Computed values

* Cmcm CsCuO(110) on P2_1/m ZrS3(001): r2SCAN+rVV10 W_sep 0.35 J/m², minimum atom–atom distance between film and substrate 3.51 Å, interfacial dipole -2.73 eV
* amorphous Si0.6Mg0.4O1.6/Si interface: dielectric-dependent PBE0 (remark: a learned potential made the glass; this method failed its lab check) theoretical band gap of the dielectric 8.004 eV
* P-4m2 InGaAs2(112) [zincblende (110)] grown on P-4m2 AlInAs2(100) [zincblende (110)], coincidence cell 3: r2SCAN+rVV10 with dielectric-dependent hybrid r2SCAN band edges (remark: not checked against measurements) valence band lineup (InGaAs2 measured from AlInAs2) 0.31 eV, conduction band lineup (InGaAs2 measured from AlInAs2) -0.69 eV
* CdTe/CdMgTe (Cd fraction 0.0625) heterojunction, (001) orientation, at the in-plane lattice constant of CdTe: HSE06 + SOC conduction band lineup (Cd0.0625Mg0.9375Te measured from CdTe) 0.889 eV, valence band lineup (CdTe measured from Cd0.0625Mg0.9375Te) 0.611 eV, theoretical band gap Eg of CdTe 1.266 eV, theoretical band gap Eg of Cd0.0625Mg0.9375Te 2.767 eV
* Fm-3m CeO2(110) grown on Cc Cu2SiSe3(010): r2SCAN+rVV10 with HSE06 band edges valence band lineup (CeO2 measured from Cu2SiSe3) -2.22 eV, conduction band lineup (CeO2 measured from Cu2SiSe3) -0.15 eV
* Cmcm TiSi2(010) on I4/mmm SrO2(001): r2SCAN+rVV10 with HSE06 band edges (remark: this method failed a lab check: a barrier's change between two metals on one substrate) ΦBn 3.85 eV, ΦBp 0.85 eV
* Ta(110) on Ni2B(101) (CuAl2 structure): r2SCAN+rVV10 (remark: this method failed its lab check) W_sep 5.10 J/m², work of adhesion (capped at twice the metal surface energy) 5.10 J/m², wetting angle θ 39 deg
* monolayer antimonene on a Pd(100) electrode: r2SCAN+rVV10 with HSE06 band edges (remark: this method failed a lab check: a barrier's change between two contacts, against spectra) ΦBn 1.015 eV, ΦBp 0.454 eV